{"formula": "amorphous InGaZnO4 (cooled at 270 K/ps)", "case": "O atom (bonded to 1 In, 2 Ga and 1 Zn; 2.83 Å from the defect) at an O vacancy holding one H (charge -1; as H on metal; the missing O was bonded to 2 In and 1 Ga; nearest metals Zn at 1.5 Å, In at 1.9 Å, Zn at 2.1 Å, Zn at 2.6 Å and Ga at 3.0 Å)", "xc": "r²SCAN", "remark": "such values missed their lab check; a learned potential made the glass; metals trap two of the electrons, and in HSE06 such forms are almost never as stable as charge +1; includes a lasting rearrangement of the glass", "quadrupole coupling C_Q of ¹⁷O [MHz]": -3.10, "field-gradient asymmetry η": 0.49}